1. KNiS2 (space group C2/c), (001) surface plane, 7.6 Å film: AM05 mean density of states in a window of roughly ±0.2 eV centred on EF 0.912 states/eV per atom
2. Cd2SSe (space group P3m1), neutral Se vacancy, 36-atom cell, from the pure elements: PBE (remark: doubtful: it includes the strain energy of another functional's geometry) formation enthalpy 1.88 eV
3. Zn4S2SeTe (space group Cm), (010) surface, 4.0 Å film: HSE06@PBE computed direct band gap 3.550 eV
4. RuAl2 (space group I4/mmm), (110) surface, 13.4 Å film: LDA work function Φ 4.47 eV
5. AgTcO4 (silver pertechnetate) (space group I4_1/a), (001) surface plane, 11.1 Å film: PBE electron affinity χ 5.80 eV
6. Hf3Zr2N5 (space group C2/m), Ta at the Zr position, 1 in 6: PBE lattice parameter a 5.566 Å, unit cell dimension b 3.214 Å, c lattice constant 13.27 Å, average bond length at the dopant site (6 nearest neighbors) 2.254 Å, volume change per atom -0.860 %
7. beta-TaNO (space group P2_1/c), (001) surface plane, 7.7 Å film: rSCAN ionization energy 7.24 eV
8. GaS (gallium(II) sulfide), As at the S position in a sheet, under +1.2% of biaxial strain in its plane, 5.56% As: AM05 ionization energy 5.59 eV
9. ScIn3O6 (space group R3): PBE computed energy gap 1.99 eV
10. half-Heusler TiPtGe (space group F-43m), Ir substituting for Pt, 1 in 8: PBEsol (remark: doubtful: it includes the strain energy of another functional's geometry) ΔE_sub 0.72 eV
11. MgCdO2 (space group P4/mmm): r2SCAN average volume per atom 11.6 Å^3/atom
12. TiAg3 (space group Pm-3m), (111) surface plane, 9.4 Å film: LDA work function Φ 4.41 eV
13. In2Ga2P3As (space group Amm2): r2SCAN electron effective mass 0.09 m_0
14. Sr2ZnMoO6 (space group I4/m), neutral Sr vacancy, 30-atom cell: r2SCAN (remark: doubtful) total spin moment per cell 2 μB, largest local magnetic moment (spin contribution) 0.378 μB
15. ZrSnS2TeSe, 2D form: HSE03 (remark: doubtful: the step to a band edge, which was taken from another method's bands, may not hold here) computed energy gap 0.00 eV
16. Hf2ZrS2Se4 (space group Cm), N at the Se position (site 4 of 4), 1 in 12: r²SCAN+D3(BJ) ΔE_sub 0.93 eV
17. MoRh (space group P-6m2): PET-OMat-S (machine-learned potential) ΔHf -0.10 eV per atom
18. SiGe (space group Imm2), S at the Ge position (site 3 of 3), 1 in 15: PET-OMat-S (machine-learned potential) ΔE_sub 1.06 eV
19. MoFe2B4 (space group Immm): PBEsol mean density of states in a window of roughly ±0.2 eV centred on EF 0.527 states/eV per atom, spin polarization ratio near the Fermi energy -61.97 %, largest local magnetic moment (spin contribution) 0.671 μB
20. Mg3H2Cl4, (100) film, about 7 Å thick (on the ordered crystal's own axes): HSE06@PBE computed direct band gap 5.682 eV
21. HfWO4 (space group Cmmm): PBEsol mean density of states in a window of roughly ±0.2 eV centred on EF 0.701 states/eV per atom, shear modulus (VRH average) 80.60 GPa, Hill Young's modulus EH 218.6 GPa, νH 0.356, longitudinal sound velocity vl (polycrystalline) 6.017 km s⁻¹, transverse wave speed cT in a polycrystalline solid 2.843 km s⁻¹
22. Bi6Te6Se2S, 2D form: PBE (remark: doubtful: it includes the strain energy of another functional's geometry) ΔHf -0.28 eV per atom
23. Zr8C7N (space group Fm-3m): PBE mass density 6.631 g/cm³, ⟨dNN⟩ 2.347 Å, lattice parameter a 9.395 Å, mean separation ⟨d⟩ between nitrogen and its 6 closest neighbors 2.352 Å, mean separation ⟨d⟩ between carbon and its 6 closest neighbors 2.348 Å
24. CoCu5 (space group P2/m), (001) surface plane, 6.2 Å film: RPBE mean density of states in a window of roughly ±0.2 eV centred on EF 0.837 states/eV per atom, spin polarization ratio near the Fermi energy -55.00 %, largest local magnetic moment (spin contribution) 1.456 μB